First-principles data

Q: What does transition-state theory on rev-vdW-DF2//r2SCAN+rVV10 (no better than guessing on published processes) give for the initial uptake of pentakis(dimethylamido)tantalum after the inhibitor aniline (100 Pa; a full layer wherever it stays) on bare Ru(0001) vs. a-SiO2 (4.1 OH/nm²) (precursor at 10 Pa) (remark: this method missed its lab check on sticking probabilities; first steps on ideal surfaces, not a film's selectivity; one patch of a glass that a learned potential made; the slab has a lower form; this approach missed its lab check on selectivity; uptake on Ru(0001) may be too high)?
A: The log10 of the relative uptake rate on Ru(0001) versus SiO2 at 150 °C is -6.9, the log10 of the relative uptake rate on Ru(0001) versus SiO2 at 250 °C is -7.5 and the log10 of the relative uptake rate on Ru(0001) versus SiO2 at 350 °C is -7.9.